At the r²SCAN level, CuSi (copper silicide) [Immm, orthorhombic] shows a volume of 14 Å³ per atom.
According to an optimally tuned hybrid (PBE-based), Ag2In2Te3S [C2] has a tuned share of exact exchange at short range of 30.3 % and a spread of the Wannier function that it's tuned on of 3.25 Å².
At the r2SCAN+rVV10 level, AgBi3S5 (silver bismuth sulfide) [C2/m, monoclinic] shows a formation energy of -0.4 eV per atom. Experimentally, AgBi3S5 (C2/m) has a formation enthalpy of -323.4 kJ/mol (298 K, EMF).
According to r2SCAN, against HSE06's band edges, Mg(Bi) in α-bismuth orthotantalate has a defect's donor level, below the conduction-band bottom of 3.83 eV, a defect's acceptor level, above the valence-band top of 0.62 eV and a defect's deepest level, from the nearer band edge of 0.62 eV.